First-principles data

Formula & Space group & System & Functional & Vacuum work function [eV] \\
\hline
NdAu2Al2 (1 1 2) & No. 129 & - & r2SCAN meta-GGA & 3.99 \\
Cr2Ir (2 1 0) & No. 227 & no spin & r2SCAN meta-GGA & 4.41 \\
CsCl-type NdZn (1 1 0) & - & - & r2SCAN meta-GGA & 3.17 \\
Mn2AgZn9 (1 1 1) & No. 123 & - & r2SCAN meta-GGA & 4.23 \\
In5Pb (1 3 1) & No. 65 & - & r2SCAN meta-GGA & 3.95 \\
Sc5ZrC4 (1 1 -1) & No. 12 & - & r2SCAN meta-GGA & 2.52 \\
ZrAu3 (0 1 1) & No. 59 & - & r2SCAN meta-GGA & 4.90 \\
K3PdHg2 (1 0 0) & No. 62 & - & r2SCAN meta-GGA & 2.50 \\
Fe3Co4 & I4/mmm & (110) surface & r2SCAN meta-GGA & 4.92 \\
La3Co2Al3 & Cmcm & (021) surface & r2SCAN meta-GGA & 2.77 \\
SrAg5 (21-30) & No. 191 & - & r2SCAN meta-GGA & 3.36 \\
Sc6Zr2N & C2/c & (10-1) surface & r2SCAN meta-GGA & 3.45 \\